DFT results

Within HSE, AgCuGa2 (space group Pmm2) is found to have a mean density of states in a window of roughly ±0.2 eV centred on E_F of 0.212 states/eV per atom and an average electron speed at the Fermi level of 9.979 10⁵ m/s.